According to hybrid DFT (HSE06), Ba2SrLa3Ca6 in I4mm (+3% biaxial strain in the (110) plane, other dimensions held) has a near-Fermi-level density of states (DOS, window half-width ≈ 0.4 eV) of 1.201 states/eV per atom, an E_strained − E_unstrained of 8.746 meV per atom and an average in-plane stress (σ_xx + σ_yy)/2 (tensile > 0) of 0.941 GPa.